Formula; Space group; Case; Theory; Remark; Result
rock-salt TiN; Fm-3m; +3% uniaxial strain along [001], other dimensions held; DFT-PBE; -; "electronic density of states near the Fermi level (within about 0.2 eV) 0.445 states/eV per atom; mean Fermi velocity ⟨vF⟩ 6.732 10⁵ m/s; strain-induced change in total energy 13.85 meV atom⁻¹; uniaxial stress (tension positive) 14.53 GPa"
ordered Ta0.5Nb0.5C; R-3m; -; DFT-PBEsol; -; "electronic density of states near the Fermi level (within about 0.2 eV) 0.333 states/eV per atom; mean Fermi velocity ⟨vF⟩ 7.579 10⁵ m/s"
MoReS4; P-6m2; on the lattice of MoReSe4; rev-vdW-DF2; -; "electronic density of states near the Fermi level (within about 0.2 eV) 0.473 states/eV per atom; spin polarisation in the vicinity of the Fermi level 2.31 %; highest spin magnetic moment among all atomic sites 0.148 Bohr magnetons"
VSnS4; P-3m1; -; DFT-r2SCAN; doubtful; "electronic density of states near the Fermi level (within about 0.2 eV) 0.287 states/eV per atom; spin polarisation in the vicinity of the Fermi level 92.70 %"